{"compound": "PtGe/BeTe(001) stack", "method": "r2SCAN", "interface energy [J/m²]": 1.08}
{"compound": "Zr2N2S(0001)/V2MoO8(010) heterojunction", "method": "r²SCAN+rVV10 with HSE06 band edges", "valence offset (film less substrate) [eV]": 1.64, "conduction offset (film less substrate) [eV]": 1.13}